DFT results

## (101)-oriented γ-TiCu surface (P4/nmm), 8.3 Å film
r²SCAN results
work function: 4.36 eV

## In, (100) film, about 8 Å thick, with Al for the outermost In
PBE results
work function: 4.23 eV